We ran HSE06 on r2SCAN geometries on an O atom (bonded to 1 In, 1 Ga and 1 Zn at 1.84 to 2.16 Å) in amorphous InGaZnO4 of low density (4.75 g/cm³) (defect-free, quenched sample 3) (remark: such values missed their lab check; a learned potential made the glass) and found that its ¹⁷O quadrupolar coupling constant C_Q is 4.41 MHz.